Simulation summary

Formula	Symmetry	Method	Remark	Formation energy referenced to the P4̄m2 phases of Al₂PAs and Ga₂PAs [meV per atom]
AlGa₃P₂As₂	Fmm2	DFT-HSE06	doubtful: it includes the strain energy of another functional's geometry	1.964
AlGaPAs	I2₁2₁2₁	DFT-HSE06	doubtful: it includes the strain energy of another functional's geometry	2.617